When Ag3Nb2Ru in P6_3/mmc, hexagonal is calculated with PET-OMat-S (machine-learned potential), the bulk modulus is 144 GPa.
When CaIrAl4Si2 in P4/mmm is calculated with HSE, the theoretical band gap is 0.0 eV.
We ran r²SCAN on LuO4Ta in I4_1/a, tetragonal (at 20 GPa) and found that its mean electron mass is 1.99 electron masses.
When YFeGe2 in Cmcm is calculated with r²SCAN, the volume is 18 Å³ per atom.
We ran r²SCAN on FeLu4Zn3 in P4/mmm, tetragonal (on the lattice of Sc4FeZn3) and found that its bulk modulus is 126 GPa.
We ran PET-MAD-S 1.6 (machine-learned potential) on CuPbSc in P-62m, hexagonal (+1.6% biaxial strain in the (10-10) plane) and found that its energy relative to the unstrained cell is 4.431 meV/atom and its mean in-plane stress, positive in tension is 2.258 GPa.
When GaMgZn in I4mm, tetragonal is calculated with HSE, the theoretical band gap is 0.0 eV.
When GaLi2Rh in F-43m, cubic (+1.2% biaxial strain in the (001) plane) is calculated with GW (G0W0@PBEsol), the theoretical band gap is 0.0 eV.
When Ga4Ir2Sc in R-3m, rhombohedral is calculated with r²SCAN+rVV10, the energy of formation is -0.7 eV per atom.
When Al8P5As3 in Amm2 (on the lattice of Al8P5Sb3) is calculated with mTASK (remark: doubtful), the mean electron mass is 0.33 electron masses.
When PtReS4 in C2/m, monoclinic is calculated with r²SCAN+rVV10, the volume is 18 Å³ per atom.
When PdTa6V2 in Immm, orthorhombic (+1.5% uniaxial strain along [010]) is calculated with SevenNet-0 (machine-learned potential) (remark: doubtful: it relaxed to a cell whose proportions differ from the given one's by over 8%), the energy relative to the unstrained cell is 0.741 meV/atom and the uniaxial stress, positive in tension is 0.914 GPa.
We ran GGA-PBEsol on Ba2BiN4V in P4mm, tetragonal (at 8 GPa) and found that its volume is 16 Å³ per atom.
We ran HSE on Cd2Hg2Se5Zn in I-4m2, tetragonal and found that its energy of formation is -0.6 eV per atom.
We ran r²SCAN on Cs2F6RbV in P-1, triclinic and found that its largest spin moment on one atom is 1.850 μB.
We ran DFT-LDA on IrO4Pb2 in I4/mmm, tetragonal and found that its density of states within about 0.2 eV of the Fermi level is 0.544 states/eV per atom.